First-principles data

amorphous SiO2 with 4.1 OH per 100 Å² of surface, tricarbonyl(2,3-dimethylbutadiene)ruthenium adsorbed on a full inhibitor layer of acetic acid (bound by AcOH + OH* → C2H3O2* + H2O; 3.4 per nm²), surface cell area 1.45 nm² by transition-state theory on ωB97M-V//r2SCAN+rVV10 (remark: not checked against measurements; one patch of a glass that a learned potential made; the slab has a lower form; with estimated vibrations) -> activation energy of non-dissociative desorption at 250 °C (Arrhenius) 0.73 eV, 150 °C rate constant for desorption as the intact molecule, as log10(k/s⁻¹) 9.7, 250 °C rate constant for desorption as the intact molecule, as log10(k/s⁻¹) 11.4, 350 °C rate constant for desorption as the intact molecule, as log10(k/s⁻¹) 12.5